r2SCAN+D3(BJ) gives AlGaS2F2 [Pm, #6] an electron effective mass of 0.33 m₀.